Calculated properties

compound & symmetry & theory & result \\
\hline
Tl$_{3}$Co$_{2}$PaO$_{6}$ & C2/m, No. 12 & hybrid DFT (HSE06) & magnitude of the largest Co magnetic moment within atomic spheres 2.65 μ_B \\
Mg2Bi & I4/mmm & DFT (r2SCAN) & imaginary part of the interband dielectric function at 0.5 eV 2.5; imaginary part of the interband dielectric function at 0.75 eV 7.8; imaginary part of the interband dielectric function at 1 eV 16; imaginary part of the interband dielectric function at 1.25 eV 25; imaginary part of the interband dielectric function at 1.5 eV 34; imaginary part of the interband dielectric function at 2 eV 27 \\